{"compound": "orthorhombic Ca2PdZn2", "space_group": "Immm", "method": "r²SCAN", "density [g/cm³]": 4.84, "energy above competing phases [meV/atom]": 23, "cohesive energy [eV/atom]": 2.72, "states at Fermi level [per eV per atom]": 0.55}
{"compound": "Tl3Cu3Ta2S8", "space_group": "C2", "method": "r2SCAN+rVV10", "density [g/cm³]": 6.19, "energy above competing phases [meV/atom]": -7, "cohesive energy [eV/atom]": 4.55}
{"compound": "orthorhombic Y3NiGa10", "space_group": "Pmmm", "method": "r²SCAN", "density [g/cm³]": 6.50, "energy above competing phases [meV/atom]": -9, "cohesive energy [eV/atom]": 3.84, "states at Fermi level [per eV per atom]": 0.22}
{"compound": "hexagonal CaSc4Ge3O13", "space_group": "P63", "method": "r²SCAN", "density [g/cm³]": 4.25, "energy above competing phases [meV/atom]": 116, "cohesive energy [eV/atom]": 6.06}
{"compound": "grossular (Ca3Al2Si3O12)", "lab value": "density = 3.53 g/cm³ (grossularite (garnet))", "method": "r²SCAN", "density [g/cm³]": 3.60, "energy above competing phases [meV/atom]": -28, "cohesive energy [eV/atom]": 6.39}
{"compound": "monoclinic Pa5Hf", "space_group": "C2/m", "method": "r²SCAN", "density [g/cm³]": 15.32, "energy above competing phases [meV/atom]": 32, "cohesive energy [eV/atom]": 6.34, "states at Fermi level [per eV per atom]": 1.75}
{"compound": "AgCdInS3", "space_group": "Cm", "method": "r2SCAN+rVV10", "density [g/cm³]": 4.86, "energy above competing phases [meV/atom]": 20, "cohesive energy [eV/atom]": 3.34}
{"compound": "Cu2CdGeTe4", "space_group": "I-42m", "lab value": "density = 6.12 g/cm³ (stannite, 300 K, X-ray)", "method": "r2SCAN+rVV10", "density [g/cm³]": 6.06, "energy above competing phases [meV/atom]": 13, "cohesive energy [eV/atom]": 3.16}